{"compound": "Sc₂S₃ (scandium sulfide)", "space_group": "Fddd", "system": "(102)-oriented surface", "method": "r²SCAN", "surface energy per unit area [J m⁻²]": 0.68}
{"compound": "HfNiSi (hafnium nickel silicide)", "space_group": "Pnma", "system": "(101)-oriented surface, spin-unpolarized", "method": "r²SCAN", "surface energy per unit area [J m⁻²]": 2.32}
{"compound": "NaSrBO3", "space_group": "P21/c", "system": "(010) surface", "method": "r²SCAN", "surface energy per unit area [J m⁻²]": 0.74}
{"compound": "DyAsO₄", "space_group": "I4₁/amd", "system": "(100)-oriented surface", "method": "r²SCAN", "surface energy per unit area [J m⁻²]": 0.73}
{"compound": "intermetallic Li₂RhGa", "space_group": "F4̄3m", "system": "(331)-oriented surface", "method": "r²SCAN", "surface energy per unit area [J m⁻²]": 1.07}
{"compound": "Cu₇Ge (copper germanide)", "space_group": "P6̄m2", "system": "(202̄1)-oriented surface", "method": "r²SCAN", "surface energy per unit area [J m⁻²]": 1.44}
{"compound": "NiAs-type ZrTe", "system": "(101̄1)-oriented surface", "method": "r2SCAN+rVV10", "surface energy per unit area [J m⁻²]": 1.05}
{"compound": "SrCoOSe", "space_group": "P6₃mc", "system": "(112̄0)-oriented surface", "method": "r2SCAN+rVV10", "surface energy per unit area [J m⁻²]": 0.91}
{"compound": "Sc₂AsSe", "space_group": "P6₃/mmc", "system": "(101̄1)-oriented surface", "method": "PBEsol", "surface energy per unit area [J m⁻²]": 1.10}
{"compound": "Y2NiInGe5", "space_group": "Amm2", "system": "(115) surface, no spin", "method": "r²SCAN", "surface energy per unit area [J m⁻²]": 0.95}
{"compound": "Al₈Ge (aluminum germanide)", "space_group": "I4/mmm", "system": "(100)-oriented surface", "method": "r²SCAN", "surface energy per unit area [J m⁻²]": 0.91}
{"compound": "HgIn2GeN4", "space_group": "I-42m", "system": "(110) surface", "method": "r²SCAN", "surface energy per unit area [J m⁻²]": 1.45}